Calculated properties

| Formula | Symmetry | Theory | net magnetic moment μ [μ_B/atom] |
|---|---|---|---|
| cubic perovskite CaFeO3 | Pm-3m | r²SCAN+rVV10 | 0.73 |